{"compound": "HfO2 (amorphous, 6.7 surface F per nm²)", "system": "reaction Mo(CO)6 → Mo(CO)5* + CO, slab cell with a surface area of 1.19 nm²", "method": "ωB97M-V//r2SCAN+rVV10", "remark": "r2SCAN+rVV10 missed its lab check on barriers; includes a rearrangement of the surface; one patch of a glass that a learned potential made; the slab has a lower form", "transition-state energy relative to the adsorbed state [eV]": 1.48}
{"compound": "β-Si3N4(0001) with 6.0 OH and 6.0 NH per nm², carrying the product of O-H* + Mo(NMe2)4 → O-Mo(NMe2)3* + HNMe2", "system": "reaction Mo(NMe2)3* + H2 → MoH(NMe2)2* + HNMe2, slab cell with a surface area of 1.50 nm²", "method": "ωB97M-V//r2SCAN+rVV10", "remark": "not checked against measurements; a bond of the adsorbed molecule is much longer than in the gas; the precursor's own reaction is doubtful; the slab has a lower form", "transition-state energy relative to the adsorbed state [eV]": 0.86}
{"compound": "Si(100) (2×1) reconstructed surface with every dimer atom capped by one H", "system": "reaction Si-H* + Mo(NtBu)2(NMe2)2 → Si-Mo(NtBu)2(NMe2)* + HNMe2 (Mo(NtBu)2(NMe2)2 = bis(tert-butylimido)bis(dimethylamido)molybdenum), slab cell with a surface area of 2.36 nm²", "method": "ωB97M-V//r2SCAN+rVV10", "remark": "r2SCAN+rVV10 missed its lab check on barriers; a higher saddle may lie on the way", "transition-state energy relative to the adsorbed state [eV]": 0.82, "TS energy relative to separated reactants [eV]": -0.02}
{"compound": "pristine W(110)", "system": "reaction C2H5S* → C2H5* + S* at a full inhibitor layer of diethyl disulfide (bound by Et2S2 → 2 C2H5S*; 2.7 per nm²), slab cell with a surface area of 1.48 nm²", "method": "RPBE//r2SCAN+rVV10", "remark": "r2SCAN+rVV10 missed its lab check on layers' densities and losses", "ΔE‡ [eV]": 0.42}
{"compound": "pristine TiN(100)", "system": "reaction [C5HF6O2]* + Mo(CO)6 → [C5HF6O2]Mo(CO)5* + CO at a full inhibitor layer of hexafluoroacetylacetone (enol) (bound by Hhfac → C5HO2F6* + ½ H2; 2.8 per nm²), slab cell with a surface area of 1.78 nm²", "method": "r2SCAN+rVV10", "remark": "not checked against measurements; from a constrained structure, not a true saddle; its electronic state is in doubt", "transition-state energy relative to the adsorbed state [eV]": 4.58}
{"compound": "amorphous WO3 slab with a surface OH density of 4.1 per nm², modeling the native oxide on tungsten", "system": "reaction O-H* + Ru(chd)(CO)3 → O-Ru(CO)3(chd·H)* (Ru(chd)(CO)3 = tricarbonyl(1,3-cyclohexadiene)ruthenium), slab cell with a surface area of 1.46 nm²", "method": "optB88-vdW//r2SCAN+rVV10", "remark": "r2SCAN+rVV10 missed its lab check on barriers; a higher saddle may lie on the way; one patch of a glass that a learned potential made", "transition-state energy relative to the adsorbed state [eV]": 0.72, "TS energy relative to separated reactants [eV]": -0.18}
{"compound": "Cu2O(100) with 5.6 bridging OH per nm² (a model of copper's native oxide), carrying the product of Mo(cht)(CO)3 → Mo(cht)(CO)2* + CO", "system": "reaction Mo(cht)(CO)2* + H2 → MoH(CO)2(cht·H)*, slab cell with a surface area of 1.43 nm²", "method": "optB88-vdW//r2SCAN+rVV10", "remark": "not checked against measurements; the reference surface relaxed to a lower form", "transition-state energy relative to the adsorbed state [eV]": 1.25, "TS energy relative to separated reactants [eV]": 1.13, "reaction energy from the separated reactants to the adsorbed products [eV]": 0.57}
{"compound": "methylated amorphous SiO2 (a model of SiOCH), with 2.8 Si-CH3 and 1.4 OH per nm², carrying the product of O-H* + Mo(cht)(CO)3 → O-Mo(CO)3(cht·H)*", "system": "reaction Mo(CO)3(cht·H)* + H2 → Mo(CO)2(cht·H)(H2)* + CO, slab cell with a surface area of 1.45 nm²", "method": "ωB97M-V//r2SCAN+rVV10", "remark": "not checked against measurements; an unconfirmed saddle; one patch of a glass that a learned potential made; the ligand could probably leave far faster unaided; the precursor's own reaction is doubtful; the slab may have a lower form", "transition-state energy relative to the adsorbed state [eV]": 0.67, "TS energy relative to separated reactants [eV]": 0.58}
{"compound": "bare Cu(111)", "system": "reaction C2F3O2* + H2 → CF3COOH + H* at a full inhibitor layer of CF3COOH (bound by CF3COOH → C2O2F3* + ½ H2; 6.1 per nm²), 1.48 nm² cell", "method": "rev-vdW-DF2//r2SCAN+rVV10", "remark": "r2SCAN+rVV10 missed its lab check on layers' densities and losses", "transition-state energy relative to the adsorbed state [eV]": 0.59, "TS energy relative to separated reactants [eV]": 0.70, "reaction energy from the separated reactants to the adsorbed products [eV]": -0.07, "reaction energy from the separated reactants to the separated products [eV]": 0.37, "ΔE_des (gaseous product) [eV]": 0.44}
{"compound": "bare amorphous Al2O3 surface", "system": "reaction RuCp2 → Ru(C5H5)* + C5H5* (RuCp2 = bis(cyclopentadienyl)ruthenium), slab cell with a surface area of 1.11 nm²", "method": "rev-vdW-DF2//r2SCAN+rVV10", "remark": "r2SCAN+rVV10 missed its lab check on barriers; a lower path may exist; includes a rearrangement of the surface; one patch of a glass that a learned potential made", "transition-state energy relative to the adsorbed state [eV]": 2.64}
{"compound": "wurtzite CoO(0001) with 5.7 bridging OH per nm² (a model of cobalt's native oxide), carrying the product of MoOF4 → MoOF3* + F*", "system": "reaction MoOF3* + H2 → MoHF3(OH)*, 1.40 nm² cell", "method": "r2SCAN+rVV10", "remark": "not checked against measurements; the precursor's own reaction is doubtful", "transition-state energy relative to the adsorbed state [eV]": 1.59, "TS energy relative to separated reactants [eV]": 1.50, "reaction energy from the separated reactants to the adsorbed products [eV]": 0.84}
{"compound": "Ge(100) (2×1) reconstructed surface with every dimer atom capped by one H", "system": "reaction PCl3 → PCl2* + Cl*, slab cell with a surface area of 1.28 nm²", "method": "optB88-vdW//r2SCAN+rVV10", "remark": "r2SCAN+rVV10 missed its lab check on barriers; a structure isn't fully relaxed; an approximate top, which may be no true saddle; other bonds change too; the saddle may be that of another motion", "transition-state energy relative to the adsorbed state [eV]": 1.25, "TS energy relative to separated reactants [eV]": 0.84}